[optB88-vdW//r2SCAN+rVV10] amorphous Al2O3 surface with an OH density of 7.2 nm⁻², dicarbonyl(methylcyclopentadienyl)(nitrosyl)molybdenum adsorbed on a full inhibitor layer of acetic acid (bound by AcOH + OH* → C2H3O2* + H2O; 5.4 per nm²), less one molecule per cell,, simulation cell cross-section 1.11 nm² (remark: not checked against measurements; one patch of a glass that a learned potential made; the reference layer relaxed to a lower form; the slab has a lower form): ΔE_ads for the molecularly adsorbed state (negative = stable) = -1.14 eV